Compound & Space group & Case & Theory & H − H(Pmm2) [meV/atom] \\
\hline
Ba2ZrTiO6 & P4mm & at 6 GPa & GGA-PBEsol & -10.67 \\